Simulation summary

We ran TASK on an O vacancy near the interface of SiO₂ on strain-relaxed Si₀.₂₅Ge₀.₇₅(001) (4.4 Å into the amorphous SiO2 from interface 2, at a site bonded to 2 Si) (remark: one site in one model; shallow levels aren't counted) and found that its thermodynamically stable charge state for all Fermi levels in the Si₀.₂₅Ge₀.₇₅ gap is 0.00 e.